Computed values

Q: What does r²SCAN+U give for beta-VO(SO₄)?
A: The E_f is -1.93 eV atom⁻¹.
As measured, VO(SO4) (phase not stated) has a formation enthalpy of -312.5 kcal/mol (298 K).

Task: estimate the r²SCAN+U+rVV10 result for monoclinic Mn₂F₅ (space group P2₁).
Answer: E_f -2.85 eV atom⁻¹

Q: What does r2SCAN give for Na5CoO2S (space group P4/mmm)?
A: The E_f is -1.26 eV atom⁻¹.

Q: What does r2SCAN give for tetragonal U₃Sb₂N₃ (space group P4/nmm)?
A: The E_f is -1.33 eV atom⁻¹.

Task: estimate the r2SCAN result for tetragonal CsCuO (space group P4/mmm).
Answer: E_f -0.94 eV atom⁻¹

Task: estimate the HSE06 result for rhombohedral NaGdS₂ (space group R-3m).
Answer: E_f -2.01 eV atom⁻¹

Q: What does r²SCAN+U+rVV10 give for orthorhombic TlFeCl₃ (space group Cmmm)?
A: The E_f is -1.20 eV atom⁻¹.

Task: estimate the HSE06 result for orthorhombic LiFeTcO₄ (space group Imma).
Answer: E_f -1.78 eV atom⁻¹

Q: What does PBE give for Be2(BO3)F (space group R32)?
A: The E_f is -2.80 eV atom⁻¹.

Task: estimate the PBE result for Ti2PS (space group P63/mmc).
Answer: E_f -1.31 eV atom⁻¹

Q: What does r2SCAN give for orthorhombic CeNi₃Si₂ (space group Cmmm)?
A: The E_f is -0.66 eV atom⁻¹.

Task: estimate the r2SCAN result for NaAlGeO4 (space group Pnma).
Answer: E_f -2.38 eV atom⁻¹